vdW-DF-cx predicts that a slab model of the (100) surface of Pd₂SrP₄ (thickness ≈ 10 Å, indices referred to the ordered cell) has a density of states within about 0.2 eV of the Fermi energy of 0.172 states/eV per atom.
GAM gives the (101̄0) surface plane of InZnPd₄Sc₂ (space group R3̄m, #166) (film 6.5 angstroms in thickness) a vacuum work function of 3.60 eV.